Simulation summary

InGaAs (In fraction 0.5)/InAlAs (In fraction 0.4375) heterostructure (substrate: InP(001)) | HSE06 with spin–orbit coupling | conduction band offset (In0.4375Al0.5625As relative to In0.5Ga0.5As) 0.582 eV | valence band offset (In0.5Ga0.5As relative to In0.4375Al0.5625As) 0.294 eV | calculated energy gap of In0.5Ga0.5As 0.652 eV | calculated energy gap of In0.4375Al0.5625As 1.53 eV
In0.25Al0.375Ga0.375N/GaN on GaN(10−10) | HSE06 with spin–orbit coupling | conduction band offset (GaN relative to In0.25Al0.375Ga0.375N) 0.257 eV | calculated energy gap of In0.25Al0.375Ga0.375N 2.95 eV | calculated energy gap of GaN 3.22 eV
In0.1875Al0.1875Ga0.625P/Ge on Ge(110) | HSE06 with spin–orbit coupling (remark: this method failed a lab check: barrier for electrons) | conduction band offset (Ge relative to In0.1875Al0.1875Ga0.625P) -0.309 eV
GaAsP (P fraction 0.4375)/Al0.5Ga0.5As0.5P0.5 heterostructure (substrate: GaAs0.5625P0.4375(001)) | HSE06 with spin–orbit coupling | conduction band offset (Al0.5Ga0.5As0.5P0.5 relative to GaAs0.5625P0.4375) -0.217 eV | valence band offset (GaAs0.5625P0.4375 relative to Al0.5Ga0.5As0.5P0.5) 0.326 eV | calculated energy gap of GaAs0.5625P0.4375 1.92 eV | calculated energy gap of Al0.5Ga0.5As0.5P0.5 2.03 eV
In0.3125Ga0.6875As0.3125P0.3125Sb0.375/GaAsSb (Sb fraction 0.75) heterostructure (substrate: InP(001)) | HSE06 with spin–orbit coupling | conduction band offset (GaAs0.25Sb0.75 relative to In0.3125Ga0.6875As0.3125P0.3125Sb0.375) 0.242 eV | valence band offset (In0.3125Ga0.6875As0.3125P0.3125Sb0.375 relative to GaAs0.25Sb0.75) -0.360 eV | calculated energy gap of In0.3125Ga0.6875As0.3125P0.3125Sb0.375 0.752 eV | calculated energy gap of GaAs0.25Sb0.75 0.634 eV
β-Ga2O3/β-Al0.25In0.5Ga1.25O3 heterostructure (substrate: β-Ga2O3(010)) | a dielectric-dependent hybrid with spin–orbit coupling | conduction band offset (β-Al0.25In0.5Ga1.25O3 relative to β-Ga2O3) -0.306 eV | calculated energy gap of β-Ga2O3 5.04 eV | calculated energy gap of β-Al0.25In0.5Ga1.25O3 4.58 eV
MgSe/MgS0.25Se0.4375Te0.3125 on MgSe(001) | HSE06 with spin–orbit coupling | conduction band offset (MgS0.25Se0.4375Te0.3125 relative to MgSe) 0.0849 eV | valence band offset (MgSe relative to MgS0.25Se0.4375Te0.3125) -0.953 eV | calculated energy gap of MgSe 3.52 eV | calculated energy gap of MgS0.25Se0.4375Te0.3125 2.66 eV
InAsSb (Sb fraction 0.125)/ZnMgTe (Zn fraction 0.6875) heterostructure (substrate: InAs(110)) | HSE06 with spin–orbit coupling (remark: this method failed a lab check: barrier for electrons) | conduction band offset (Zn0.6875Mg0.3125Te relative to InAs0.875Sb0.125) 1.61 eV